Computed values

At the DD-r2SCAN level, a pair made of sulfur at the oxygen position and an interstitial copper atom (S_O–Cu_i) in monoclinic HfO2 (P2_1/c, monoclinic) (ground-state structure at each charge state q) (remark: not checked against measurements) shows a lowest principal value of the elastic dipole tensor for q = -1, E_F = E_VBM (positive = expansive) of 14.7 eV, an elastic dipole tensor, middle principal component, q = -1, E_F at VBM, positive if the defect expands the lattice of 26.5 eV and a largest principal value of the elastic dipole tensor in charge state -1 with the Fermi level at the VBM (positive for lattice expansion) of 39.0 eV.

At the DFT (PBEsol) level, the band of the Si-O stretch of OH bonded to In and Si (mixed with the motion of the slab's own bonds; one mode per cell) at the reacting site before the step In-O-H* + HfCl4 → In-O-HfCl3* + HCl (earlier: InMe3 binds at O-H and loses Me as CH4, then H2O replaces the grafted group's Me with OH, releasing CH4 (twice)) on low-cristobalite SiO2(101) (single-silanol coverage: 4.9 nm⁻²) (simulation cell of 1.6 nm²) (remark: such values missed their lab check in r2SCAN+rVV10) shows a band position (harmonic approximation) of 821 cm-1.